First-principles data

At the ωB97M-V//r²SCAN+rVV10 level, the reaction Si-H* + HfCp2Cl2 → Si-Hf(C5H5)Cl2* + CpH (HfCp2Cl2 = dichlorobis(cyclopentadienyl)hafnium) on 2×1-reconstructed Si(100) with both atoms of each dimer terminated by one H apiece (1.18 nm² cell) (remark: r2SCAN+rVV10 missed its lab check on barriers) shows an activation energy from the adsorbed state of 2.44 eV and a saddle-point energy relative to the isolated reactants of 1.70 eV.

According to ωB97M-V//r²SCAN+rVV10, the etch step (*CH2)2(*O)SiF + HF(g) + HF(g) → (*CH2)(*O)SiF2 + *CH3 + HF(g) (HF breaking the Si-C back bond, with a second HF as the proton's relay; CH2 in place of two of the site's O neighbours) on α-cristobalite SiO2(101) with 4.9 single silanols per nm² (1.63 nm² cell) (remark: r2SCAN+rVV10 missed its lab check on barriers) has an activation barrier relative to the adsorbed state of 2.69 eV, a ΔETS (relative to the separated reactants) of 1.61 eV and an Ea,rev (from the adsorbed products) of 2.95 eV.

According to HSE06-D3(BJ)//r²SCAN+rVV10, the reaction acetone → C3H5O* + H* (as an enolate) on amorphous Al2O3 surface with an OH density of 7.2 nm⁻² (1.11 nm² cell) (remark: r2SCAN+rVV10 missed its lab check on barriers; a lower path may exist; includes a surface proton's move; one patch of a glass that a learned potential made; other bonds change too; the slab has a lower form) has an activation energy from the adsorbed state of 1.17 eV.

According to optB88-vdW//r²SCAN+rVV10, the reaction Ge2H6 → Ge2H5* + H* (with the H going to the surface's N, opening one of the surface's Si-N bonds) on amorphous Si3N4 with 4.3 NH2 and 4.3 NH per nm² (1.16 nm² cell) (remark: r2SCAN+rVV10 missed its lab check on barriers; its edge-sharing tetrahedra may be unusually reactive; one patch of a glass that a learned potential made; the slab has a lower form) has an activation energy from the adsorbed state of 0.77 eV and a saddle-point energy relative to the isolated reactants of 0.21 eV.

At the rev-vdW-DF2//r²SCAN+rVV10 level, the reaction HBpin → C6H12BO2* + H* (by C-H scission; HBpin = pinacolborane) on clean Mo(110) surface (1.12 nm² cell) (remark: r2SCAN+rVV10 missed its lab check on barriers) shows an activation energy from the adsorbed state of 0.67 eV and a saddle-point energy relative to the isolated reactants of -1.13 eV.

According to r²SCAN+rVV10, the reaction HfCp(NMe2)3 → Hf(C5H5)(NMe2)2* + NMe2* (HfCp(NMe2)3 = (cyclopentadienyl)tris(dimethylamido)hafnium) on (0001) surface of ruthenium with all fcc hollow sites occupied by hydrogen atoms (1.01 nm² cell) (remark: this method missed its lab check on barriers; a lower path may exist; a lower, reacted state exists; crowded by its periodic images) has an activation energy from the adsorbed state of 2.09 eV.

According to RPBE//r²SCAN+rVV10, the ligand transfer F* + TiCl4 → Cl* + TiFCl3, which hands Cl to a top Al atom (originally bonded to 5 F) on alpha-AlF3(11-20) (1.39 nm² cell) (remark: r2SCAN+rVV10 missed its lab check on barriers; a higher saddle may lie on the way; a ligand has nearly transferred in the adsorbed state; a lower path may exist) has an activation barrier relative to the adsorbed state of 0.75 eV.

According to HSE06-D3(BJ)//r²SCAN+rVV10, the reaction Ge2H5* → GeH* + GeH4(g) (elimination from an adsorbed fragment; the group's GeH3 leaves with one of its own H atoms) at two bonded surface atoms (Ge-Ge2H5 and Ge-H) on otherwise H-saturated Si(110) (1.25 nm² cell) (remark: not checked against measurements; the products lie above the transition state; the saddle covers only part of the step) has a reaction barrier of 1.45 eV and an overall reaction barrier, maximum energy rise from any state to a subsequent state, including product desorption of 1.64 eV.